DFT results

With r²SCAN+rVV10, we obtain for trigonal lead gadolinium bromide PbGd2Br2 (P-3m1) a Curie Weiss temperature of -99 K.

Calculations on trigonal actinium iron nitride AcFeN2 (P3_121) with r²SCAN shifted to the HSE06 gap yield a computed onset above band gap of 0.22 eV, an onset of direct absorption at 10 per μm of 2.59 eV, a direct absorption at 589 nm of 0.00 per μm and an efficiency of an ideal solar cell 0.5 μm thick by direct absorption of 9.9 %.